Calculated properties

| crystal | space group | system | functional | remark | result | experiment |
|---|---|---|---|---|---|---|
| ordered Sn0.6Ge0.4Se2 | P-3m1, no. 164 | gallium substituting for tin (Ga(Sn)) (site 2 of 2), 1-in-9 replacement | MACE-MPA-0 (machine-learned potential) | doubtful: it includes the strain energy of another functional's geometry | substitution energy 0.46 eV | - |
| Zr-Fe-Zn compound Zr2FeZn | Cmmm, no. 65 | - | r²SCAN | - | net magnetic moment 0.10 μB/atom | - |
| Zn3Al | P4/mmm | neutral Zn-on-Al antisite, 32-atom cell, Al-rich | PBEsol | doubtful | formation energy -0.10 eV | - |
| Cr4N (chromium nitride) | Fdd2, no. 43 | (0 1 0) facet, 9.2 Å thick film | r²SCAN | - | surface energy 2.78 J/m2 | - |
| 4H-AgI | - | atomically thin sheet, 1 layer thick | HSE06+D3 | - | ionization energy 6.39 eV | - |
| Ag-Al compound Ag5Al2 | R-3m, no. 166 | - | MACE-MPA-0 (machine-learned potential) | - | bulk modulus 78 GPa | - |
| Ca-Mg-Cu compound CaMg2Cu4 | I4/mmm, no. 139 | (1 0 0) facet, 9.9 Å thick film | PBEsol | - | surface energy 1.31 J/m2 | - |
| Ti-Cr compound TiCr2 | Fd-3m, no. 227 | tantalum substituting for chromium (Ta(Cr)), 1-in-16 replacement | r²SCAN | - | density of states within about 0.4 eV of the Fermi level 0.660 states/eV per atom | - |
| MgNb2O6 | P21/c | neutral O vacancy (site 3 of 3), 36-atom cell, from the pure elements | BLYP | doubtful: it includes the strain energy of another functional's geometry | formation energy 5.90 eV | - |
| SnCdAg2Te2SSe | P1, no. 1 | - | TASK | - | theoretical band gap 0.78 eV | - |
| La-Y-Fe compound LaY2Fe9 | R-3m, no. 166 | neutral iron-on-yttrium antisite (Fe(Y)), 36-atom supercell | r²SCAN | - | density of states within about 0.4 eV of the Fermi level 0.753 states/eV per atom; spin polarisation near the Fermi level -60.31 %; net spin moment of the cell 61.32 μB; largest spin moment on one atom 3.057 μB | - |
| TaRb2F2Br4 (1 1 0) surface | C2/m, no. 12 | 17.8 Å thick film | PET-MAD-S 1.6 (machine-learned potential) | - | surface energy 0.08 J/m2 | - |
| Ta3TiV2C6 (tantalum titanium vanadium carbide) | P3m1, no. 156 | - | HSE06 | - | density of states within about 0.4 eV of the Fermi level 0.323 states/eV per atom | - |
| ordered PbSe0.5Te0.5 (1 0 1) surface | P4/nmm, no. 129 | 8.4 Å thick film | r2SCAN+rVV10 | - | electron affinity 3.81 eV | - |
| CdSe | P42/mnm | (001) surface, 4.3 Å film | PBEsol | - | theoretical band gap 2.36 eV | bulk CdSe (phase not stated): band gap = 1.74 eV (bulk, direct) |
| CaTiSb2 | R3m | (11-20) surface, 4.0 Å film | PBEsol | - | surface energy 0.68 J/m2 | - |